Computed values

A Zr substitutional on Hf (ZrHf) in monoclinic HfO₂ (P2₁/c, No. 14) (charge -1, spin 1/2, about C1 symmetry, nucleus: Hf with 7 O at 2.05 to 2.25 Å, 5.77 Å from the atom with the most spin) was studied in HSE06 hybrid DFT (remark: hardly checked against measurements for such a metal; the orbital term is left out, and may be large; the isotropic part lacks core polarization), where its ¹⁷⁷Hf principal hyperfine coupling constant (smallest in magnitude) equals 8.20 MHz, its ¹⁷⁷Hf principal hyperfine coupling constant (middle by magnitude) equals 8.76 MHz and its ¹⁷⁷Hf HFC principal value Aii (greatest in magnitude) equals 9.00 MHz.